Simulation summary

Calculations on trigonal TiNb2C3 (No. 164) with linear response in r2SCAN yield a λep of 0.73. Calculations on monoclinic Ti2Nb4O (No. 12) (spin-orbit: if heavy) with isotropic Eliashberg theory in r2SCAN yield a superconducting transition temperature from isotropic Eliashberg theory of 10.5 K.